First-principles data

According to r2SCAN+rVV10 with HSE06 band edges, Aea2 Si2CN4(100) on Pnnm CaCl2(010) has a valence offset (film less substrate) of 1.41 eV and a conduction offset (film less substrate) of 0.131 eV.